DFT results

formula  space group  system  theory  remark  result
one Ti atom on free-standing single-layer 1H-MoS2 with 3 vacant S columns around one ring  -  -  rev-vdW-DF2 on r²SCAN+rVV10 geometries  the same calculation in r2SCAN+rVV10 missed its lab check  E_ads at the most favorable site, referenced to the isolated atom, positive for binding 6.52 eV; transition-state energy for penetration relative to the free atom -4.76 eV; energy change from an adatom on the pristine sheet to the most stable site -3.80 eV; E_TS for penetration vs. adatom on the pristine sheet -2.04 eV
one Au atom on free-standing pristine monolayer 1H-WSe2, at 6% biaxial tension  -  -  rev-vdW-DF2 on r²SCAN+rVV10 geometries  the same calculation in r2SCAN+rVV10 missed its lab check  E_ads at the most favorable site, referenced to the isolated atom, positive for binding 0.90 eV; transition-state energy for penetration relative to the free atom 0.55 eV
lone molybdenum atom on a free-standing one-layer h-BN membrane with a 21.8° pentagon/heptagon tilt grain boundary of the B-B bonded type  -  -  HSE06+rVV10 on r²SCAN+rVV10 geometries  the same calculation in r2SCAN+rVV10 missed its lab check  E_ads at the most favorable site, referenced to the isolated atom, positive for binding 0.61 eV; transition-state energy for penetration relative to the free atom 2.67 eV; energy change from an adatom on the pristine sheet to the most stable site -0.38 eV; E_TS for penetration vs. adatom on the pristine sheet 2.90 eV
lone Na atom on a substrate-free pristine hexagonal bilayer SiO2 membrane  -  -  RPBE on r²SCAN+rVV10 geometries  the same calculation in r2SCAN+rVV10 missed its lab check  E_ads at the most favorable site, referenced to the isolated atom, positive for binding -0.18 eV; transition-state energy for penetration relative to the free atom 1.02 eV
Cu  Fm-3m  B-H pair (interstitial B and interstitial H), 108-site supercell, 3.72 Å apart, sharing 1 host neighbour, B beside 6 Cu, H beside 6 Cu  RPBE on rescaled r²SCAN geometries  not checked against measurements; the lone B has another site of nearly the same energy  E_bind (> 0 attractive, < 0 repulsive) 0.005 eV
single Au atom on freestanding pristine monolayer 1T-SnS2  -  -  RPBE on r²SCAN+rVV10 geometries  the same calculation in r2SCAN+rVV10 missed its lab check  E_ads at the most favorable site, referenced to the isolated atom, positive for binding 0.86 eV; transition-state energy for penetration relative to the free atom 1.36 eV
one Bi atom on unsupported 1T-PtSe2 monolayer with one missing Pt atom  -  -  rev-vdW-DF2 on r²SCAN+rVV10 geometries  the same calculation in r2SCAN+rVV10 missed its lab check; a much deeper state that heals the lattice may be missing  E_ads at the most favorable site, referenced to the isolated atom, positive for binding 3.36 eV; energy change from an adatom on the pristine sheet to the most stable site -2.27 eV
single Re atom on freestanding pristine monolayer 1T-HfSe2  -  -  HSE06+rVV10 on r²SCAN+rVV10 geometries  the same calculation in r2SCAN+rVV10 missed its lab check; may not be converged; a second code binds it more weakly  E_ads at the most favorable site, referenced to the isolated atom, positive for binding 3.38 eV; transition-state energy for penetration relative to the free atom -1.99 eV
one Cd atom on suspended single-layer 1H-TaS2 with two vertically aligned S vacancies, one per face  -  -  rev-vdW-DF2  the same calculation in r2SCAN+rVV10 missed its lab check  E_ads at the most favorable site, referenced to the isolated atom, positive for binding 1.38 eV; transition-state energy for penetration relative to the free atom 0.97 eV; energy relative to bulk Cd at its deepest site -0.53 eV; energy change on moving one Cd atom from the bulk to the transition state for crossing the sheet 1.81 eV; energy change from an adatom on the pristine sheet to the most stable site -0.86 eV; E_TS for penetration vs. adatom on the pristine sheet 1.48 eV
Ag single atom + V_S(top) in free-standing 1H-MoS2 monolayer  -  -  rev-vdW-DF2 on r²SCAN+rVV10 geometries  the same calculation in r2SCAN+rVV10 missed its lab check  E_ads at the most favorable site, referenced to the isolated atom, positive for binding 2.26 eV; transition-state energy for penetration relative to the free atom 3.83 eV; energy change from an adatom on the pristine sheet to the most stable site -1.55 eV; E_TS for penetration vs. adatom on the pristine sheet 4.54 eV
one Pb atom on a suspended graphene membrane with two adjacent carbon atoms missing  -  -  HSE06+rVV10 on r²SCAN+rVV10 geometries  the same calculation in r2SCAN+rVV10 missed its lab check  E_ads at the most favorable site, referenced to the isolated atom, positive for binding 2.86 eV; energy change from an adatom on the pristine sheet to the most stable site -2.41 eV
lone ruthenium atom on a free-standing one-layer h-BN membrane with a 21.8° pentagon/heptagon tilt grain boundary of the N-N bonded type  -  -  RPBE on r²SCAN+rVV10 geometries  the same calculation in r2SCAN+rVV10 missed its lab check  E_ads at the most favorable site, referenced to the isolated atom, positive for binding 1.72 eV; energy change from an adatom on the pristine sheet to the most stable site -1.37 eV
one Ag atom on an ideal, vacancy-free GaS ML membrane (freestanding)  -  -  rev-vdW-DF2 on r²SCAN+rVV10 geometries  the same calculation in r2SCAN+rVV10 missed its lab check  E_ads at the most favorable site, referenced to the isolated atom, positive for binding 0.47 eV; transition-state energy for penetration relative to the free atom 0.87 eV
one Ir atom on free-standing monolayer h-BN with a single B vacancy, at 6% biaxial tension  -  -  r²SCAN+rVV10  this method missed its lab check  E_ads at the most favorable site, referenced to the isolated atom, positive for binding 9.49 eV; transition-state energy for penetration relative to the free atom -8.71 eV; energy relative to bulk Ir at its deepest site -1.90 eV; energy change on moving one Ir atom from the bulk to the transition state for crossing the sheet -1.13 eV; energy change from an adatom on the pristine sheet to the most stable site -7.97 eV; E_TS for penetration vs. adatom on the pristine sheet -7.20 eV
one Bi atom on free-standing pristine monolayer h-BN  -  -  r²SCAN+rVV10  this method missed its lab check  E_ads at the most favorable site, referenced to the isolated atom, positive for binding 0.18 eV; transition-state energy for penetration relative to the free atom 10.99 eV; energy relative to bulk Bi at its deepest site 2.37 eV; energy change on moving one Bi atom from the bulk to the transition state for crossing the sheet 13.53 eV
Pb adatom on freestanding h-BN monolayer with one B vacancy and 3 O substituents on its rim  -  -  HSE06+rVV10 on r²SCAN+rVV10 geometries  the same calculation in r2SCAN+rVV10 missed its lab check  E_ads at the most favorable site, referenced to the isolated atom, positive for binding 0.58 eV; transition-state energy for penetration relative to the free atom 5.58 eV; energy change from an adatom on the pristine sheet to the most stable site -0.07 eV; E_TS for penetration vs. adatom on the pristine sheet 6.09 eV